Computed values

Task: estimate the PBEsol result for Fe6Cu3PdNi2 in P4/mmm (-0.75% biaxial strain in the (001) plane).
Answer: lattice constant a 2.509 Å, lattice constant c 21.77 Å, density 9.082 g/cm³, mean distance to the nearest neighbour 2.494 Å, shortest distance from Ni to its first shell of neighbours 2.479 Å and longest distance from Ni to its first shell of neighbours 2.509 Å

Task: estimate the HSE06+D3 result for C₆H₂Ga₂Cl₂O₄ in P1̄ (+1.6% uniaxial strain along [100]).
Answer: lattice constant a 4.833 Å, lattice constant b 6.120 Å, lattice constant c 7.623 Å, density 2.705 g/cm³, mean distance to the nearest neighbour 1.437 Å and shortest distance from Cl to its first shell of neighbours 2.123 Å

Q: What does r2SCAN give for Fe₆GaGe in P6̄m2?
A: The lattice constant a is 5.171 Å, the lattice constant c is 4.224 Å, the density is 8.105 g/cm³ and the mean distance to the nearest neighbour is 2.508 Å.

Task: estimate the r2SCAN result for RuCo₃Si₈ in Cmmm.
Answer: lattice constant a 7.573 Å, lattice constant b 10.98 Å, lattice constant c 3.778 Å, density 5.312 g/cm³ and mean distance to the nearest neighbour 2.306 Å

Task: estimate the HSE06 result for GaAl₄As₅ in I4̄m2 (+1% uniaxial strain along [110]).
Answer: lattice constant a 4.027 Å, lattice constant c 28.28 Å, density 4.000 g/cm³, mean distance to the nearest neighbour 2.459 Å, shortest distance from Ga to its first shell of neighbours 2.464 Å and longest distance from Ga to its first shell of neighbours 2.464 Å

Task: estimate the HSE06 result for B5PAs3Sb in R3m (+3% biaxial strain in the (10-10) plane).
Answer: lattice constant a 3.412 Å, lattice constant c 43.05 Å, density 4.862 g/cm³, mean distance to the nearest neighbour 2.074 Å, shortest distance from As to its first shell of neighbours 2.087 Å and longest distance from As to its first shell of neighbours 2.133 Å

Task: estimate the r2SCAN result for AuAgSn₄ in Imma.
Answer: lattice constant a 8.999 Å, lattice constant b 13.40 Å, lattice constant c 10.10 Å, density 8.504 g/cm³, mean distance to the nearest neighbour 2.873 Å and shortest distance from Au to another atom 2.864 Å

Task: estimate the PBEsol result for Sn₃GeSe₄ in P2/c.
Answer: lattice constant a 7.175 Å, lattice constant b 8.278 Å, lattice constant c 7.166 Å, density 6.164 g/cm³, mean distance to the nearest neighbour 2.876 Å and β of the conventional cell 109.5 °